{"compound": "Sr2MgReS6", "space_group": "Fm-3m", "method": "MACE-MPA-0 (machine-learned potential)", "enthalpy of formation [eV per atom]": -0.97}